Computed values

Formula; Symmetry; Case; Theory; Remark; Result
O₂Ti; No. 227; Yb(Ti), 25% Yb; HSE06; -; "calculated gap between the highest occupied and lowest unoccupied levels 0.000 eV; net spin magnetisation per cell 2 Bohr magnetons; highest spin moment of any atom 0.997 Bohr magnetons"
SnSi3Ge4; P-43m; neutral Ge vacancy, 32-atom cell, from the pure elements; optB88-vdW; doubtful: it includes the strain energy of another functional's geometry; defect formation enthalpy ΔH_f 1.55 eV
HSi₃; No. 164; -; rev-vdW-DF2; -; "a 3.853 angstrom; c lattice constant 11.26 angstrom; mass density 1.956 g/cm³; mean nearest-neighbour (NN) spacing 1.931 angstrom; average spacing between neighboring layers 11.26 angstrom"
SnSi3O8; Immm; -; r2SCAN; -; m_h* (harmonic average over directions) 1.347 mₑ
Al₈Co₃Ir₅; No. 38; -; r2SCAN; -; electronic DOS in a window of about ±0.4 eV centered on the Fermi energy 0.275 states/eV per atom
Hf₂InO₇Y; No. 5; -; PBEsol; -; effective mass of electrons 0.55 mₑ
C₃GeSi₄; No. 215; Vac(C)⁰, 32-atom cell, from the pure elements; PET-MAD-S 1.6 (machine-learned potential); -; defect formation enthalpy ΔH_f -0.12 eV
Ba₃O₉Ti₂Zr; No. 164; Vac(Ba)⁰ (site 2 of 2), 30-atom cell, from the pure elements; PBEsol; -; defect formation enthalpy ΔH_f 8.77 eV